r2SCAN with HSE06 band edges run on Cu2HgSiSe4 in Pmn21, interstitial H, in the growth that favours it most finished: formation energy with Fermi level in mid gap = 1.45 eV
r2SCAN+rVV10 run on Pb0.75Ni0.25S in Fm-3m, random alloy (remark: The cell didn't keep the structure that is given, since its atoms lie 0.40 Å (rms) from their sites, so its values are those of a distorted form) finished: mean lengths of the given structures bonds (Pb–S) = 2.98 Å, mean lengths of the given structures bonds (Ni–S) = 2.73 Å
DFT (r2SCAN) run on SmRhSn in P-62m, dilute Bi solute (remark: it replaces Sn; with a chemical potential of -1.19 eV for the replaced atom) finished: heat of solution from its element = -0.99 eV
DFT (r2SCAN) run on polar orthorhombic hafnia in Pca21, Sc_Hf–Si_Hf complex finished: transition level above valence band (0/-1) = 0.46 eV, transition level above valence band (-1/-2) = 4.17 eV, transition level above valence band (-2/-3) = 4.56 eV
DFT (r2SCAN) run on MgPt7Ge2 (magnesium platinum germanide) in I4/mmm, (116) facet, terminated by 2 Pt, with Ge beneath finished: surface energy = 1.43 J/m²
r2SCAN+rVV10 with HSE06 band edges run on Cs3Pr2PmS6 (cesium praseodymium promethium sulfide) in C2/m, Tb_Pr center (remark: 4f levels left out) finished: transition level above valence band (+2/+1) = 0.12 eV, transition level below conduction band (+2/+1) = 2.89 eV, transition level above valence band (+1/0) = 0.19 eV, transition level below conduction band (+1/0) = 2.81 eV
DFT (r2SCAN) run on CaB4O7 in Pmn21 finished: energy above hull = 6 meV/atom, cohesive energy = 6.69 eV/atom, density = 3.35 g/cm³
hybrid DFT (HSE06) run on ordered MgSn0.5Si0.5P2 in I-4, (110) facet, MgSiP2-terminated, with P beneath, from the bulk band edges finished: electron affinity = 3.72 eV
DFT (r2SCAN) run on Ba3BiO6 (barium bismuth oxide) in P21/c, (10-1) facet, O-terminated, with O and O beneath finished: tensile surface stress averaged over directions = 0.1 N/m
hybrid DFT (HSE06) run on ordered Mg0.5Hg0.5SiAs2 in I-4, (101) facet, terminated by half a layer of Hg, with As beneath, from the bulk band edges finished: ionization potential = 5.23 eV
DFT (r2SCAN) run on CoTi4S8 in C2/m, neutral S vacancy, site 4i at 0.46 0 0.67, S-rich finished: defect formation energy = 2.45 eV
r2SCAN+rVV10 run on C9H11Cd2NO13 in P-1, (010) surface, ending in half a plane of H2O2 over H finished: surface energy = 0.38 J/m²
r2SCAN with HSE06 band edges run on Y3ScO6 (yttrium scandium oxide) in Cmc21, Mg_Y center, 8b lattice site, (x, y, z) = (0.2, 0.39, 0.05), growth limit where this defect forms most easily finished: formation energy with Fermi level at valence band top (charge +1) = 1.38 eV, formation energy with Fermi level at valence band top (charge 0) = 1.91 eV, formation energy with Fermi level at valence band top (charge -1) = 3.14 eV
r2SCAN with HSE06 band edges run on CaSc2S4 (calcium scandium sulfide) in Pnma, Vac_S center, 4c site (0.47, 0.25, 0.28), most favorable growth conditions for this defect (remark: further charges may be stable) finished: formation energy with Fermi level in mid gap = 0.63 eV
DFT (r2SCAN) run on GaAl2As3 in Cc, (010) surface, ending in GaAlAs2 over Al2As2 finished: surface energy = 0.78 J/m²
DD-RSH-CAM run on CaBiO(CO3)F in Pcca, O vacancy, site 4d at 0.25 0 0.0 (remark: further charges may be stable; The perfect crystal gains by a distortion that a defect or a carrier set off in another calculation, so it is probably unstable at 0 K, and these numbers are for the undistorted form) finished: transition level above valence band (+2/0) = 3.94 eV, transition level below conduction band (+2/0) = 1.65 eV
DFT (r2SCAN) run on BiTaO4 in Pnna, (010) surface, ending in half a plane of Bi over O, from the bulk band edges finished: ionization potential = 5.25 eV
r2SCAN with HSE06 band edges run on chalcopyrite AgGaSe2 in I-42d, Si on Ga's site (remark: further charges may be stable) finished: transition level above valence band (+1/0) = 1.39 eV, transition level below conduction band (+1/0) = 0.01 eV
r2SCAN with HSE06 band edges run on Ca2O6SbSc in P21/c, Pr_Ca center, growth conditions most conducive to defect formation finished: formation energy with Fermi level in mid gap = -0.43 eV
hybrid DFT (HSE06) run on ordered Ba0.5Sr0.5CuSF in P4mm, (100) facet, BaCuSF-terminated, with SrCuSF beneath, from the bulk band edges finished: ionization potential = 3.52 eV
hybrid DFT (HSE06) run on alpha-Al2O3 in R-3c, C on Al's site next to interstitial H finished: binding energy (positive if they attract) (C_Al(-1) + H_i(+1) → C_Al–H_i(0)) = 4.07 eV
hybrid DFT (HSE06) run on BaGeO6Te in P312, Te_i center finished: transition level above valence band (+4/+3) = 1.58 eV, transition level below conduction band (+4/+3) = 3.45 eV, transition level above valence band (+3/+2) = 1.97 eV, transition level below conduction band (+3/+2) = 3.05 eV, transition level above valence band (+2/+1) = 2.45 eV, transition level below conduction band (+2/+1) = 2.58 eV
r2SCAN with HSE06 band edges run on Al4SiC4 in P63mc, C on Al's site, site 2a at 0 0 0 (remark: further charges may be stable) finished: unpaired electrons (charge +1) = 0.00, unpaired electrons (charge 0) = 1
r2SCAN+rVV10 run on LaY5Sb6 (lanthanum yttrium antimonide) in C2/m, (10-1) facet, LaY5Sb6-terminated, with LaY5Sb6 beneath finished: tensile surface stress averaged over directions = 1.1 N/m
r2SCAN with HSE06 band edges run on MgGeN2 (magnesium germanium nitride) in Cm, Co_Mg center, Wyckoff position 2a (0, 0, 0) (remark: further charges may be stable) finished: unpaired electrons (charge 0) = 3
DFT (r2SCAN) run on Zr6FeSb2 (zirconium iron antimonide) in P-62m, (10-10) facet, Zr-terminated, with Sb beneath finished: moment within spheres of topmost atoms (Fe) = 1.34 μB
DFT (r2SCAN) run on Ag2Cr2GeS6 in C2/m, (010) facet, AgCr-terminated, with 2 S beneath, from the bulk band edges finished: ionization potential = 5.89 eV
DFT (r2SCAN) run on Sr3Nb2O8 (strontium niobium oxide) in R-3m, (0001) facet, Sr-terminated, with 3 O beneath finished: tensile surface stress averaged over directions = 1.1 N/m
r2SCAN+rVV10 with HSE06 band edges run on As2O6S in P21212, Cr_As center finished: transition level above valence band (-1/-3) = 4.66 eV, transition level below conduction band (-1/-3) = 1.14 eV
r2SCAN+rVV10 with HSE06 band edges run on Mg2TeSe in Cm, N on Te's site, site 2a at 0.67 0 0.53 (remark: further charges may be stable) finished: emission width at 300 K (electron capture at charge 0) = 0.40 eV
DD-RSH-CAM run on h-boron nitride, Sr_B center finished: transition level above valence band (+1/0) = 2.10 eV, transition level below conduction band (+1/0) = 4.64 eV, transition level above valence band (0/-1) = 3.10 eV, transition level below conduction band (0/-1) = 3.64 eV
r2SCAN+U run on Ca0.375La0.625VO3 in Pnma, random alloy finished: energy of formation = -3.15 eV per atom